r2SCAN+rVV10 with HSE06 band edges run on tetragonal HfH2 (112)/cubic TiCoSb (110) Schottky contact (remark: this method failed a lab check: a barrier's change between two metals on one substrate) finished: electron barrier = 0.76 eV, hole barrier = 0.64 eV
r2SCAN+rVV10 run on Fm-3m Co2MnSi(110) on Pm-3m PbTiO3(110) finished: shortest distance across = 1.85 Å, interface dipole = 0.79 eV
r2SCAN+rVV10 run on bcc W (100) with a rhombohedral Al2O3 (01-12) overlayer (remark: this method missed its lab check) finished: static permittivity of the film along the normal = 9.89
r2SCAN+rVV10 run on single-layer SnSe contacted by ZrC (100) (remark: the sheet didn't stay whole) finished: unrelaxed work of separation = 0.839 J/m², spacing = 2.923 Å, work function of the contact = 4.055 eV, change of vacuum level on adding the sheet = 0.321 eV
r2SCAN with HSE06 band edges run on interface between MoIr and CdTe (110) (remark: this method failed its lab check) finished: electron barrier = -0.09 eV, hole barrier = 1.34 eV
r2SCAN+rVV10 with HSE06 band edges run on single-layer HfS2 contacted by NiSi2 (110) (remark: this method failed a lab check: a barrier's change between two contacts, against spectra) finished: electron barrier = 0.339 eV, hole barrier = 1.714 eV
DFT-r2SCAN run on a-SiO2/largely crystalline HfO2 with a dipole layer of Sn oxide dosed at 10.9×10¹⁴ cations cm⁻² (remark: a learned potential made the glass; this method failed its lab check) finished: threshold shift = 0.073 V, added thickness = 4.098 Å, energy per cation from its crystalline oxide = 0.719 eV
DFT-r2SCAN run on interface between Ni3Si and Si (110), with segregated Sc finished: interface energy = 0.04 J/m²
r2SCAN+rVV10 with HSE06 band edges run on P63/mmc Pt2B(0001) on P42/nmc HfO2(001) (remark: this method failed a lab check: a barrier's change between two metals on one substrate) finished: electron barrier = 2.08 eV, hole barrier = 4.23 eV
r2SCAN+rVV10 run on tetragonal AlGaAs2 (100) [zincblende (110)] with a L21 Co2FeAl (110) overlayer finished: shortest distance across = 2.29 Å, interface dipole = 0.38 eV
r2SCAN+rVV10 run on fcc Cu (100) with an orthorhombic PbZrO3 (001) (distorted by relaxation) overlayer (remark: an idealized interface; this method failed its lab check) finished: inverse interface capacitance with frozen ions = -1.2 m²/F, added equivalent oxide thickness with frozen ions = -0.4 Å
HSE06 + SOC run on In0.6875Al0.3125As0.625P0.375/InP interface, (001) orientation, at the in-plane lattice constant of InP finished: electron barrier from the first layer into the second = -0.128 eV, hole barrier from the first layer into the second = 0.155 eV, theoretical first layer's gap = 1.358 eV, theoretical second layer's gap = 1.384 eV
r2SCAN+rVV10 with HSE06 band edges run on film of monoclinic CaTiSiO5 (100) on hexagonal CdS (10-10) finished: valence offset (film less substrate) = -2.21 eV, conduction offset (film less substrate) = 0.34 eV
r2SCAN+rVV10 run on C2/c ZnSiO3(100) on P63mc GaN(10-10) finished: work of separation = 2.07 J/m², shortest distance across = 1.92 Å, interface dipole = -0.01 eV
DFT-r2SCAN run on interface between Ti3SiC2 and diamond (001) finished: interface energy = 0.32 J/m²
r2SCAN+rVV10 with HSE06 band edges run on film of orthorhombic BaTiO3 (100) on MoSi2-type OsAl2 (001) finished: valence offset (film less substrate) = -2.91 eV, conduction offset (film less substrate) = -0.43 eV